HCOO adsorbed on Rh(111) precovered with 9.9 F per nm², 1.01 nm² cell by rev-vdW-DF2 => shortest O–Rh bond length between adsorbate and surface 2.03 Å, internal O-C bond length of the adsorbate 1.27 Å, internal C-H bond length of the adsorbate 1.10 Å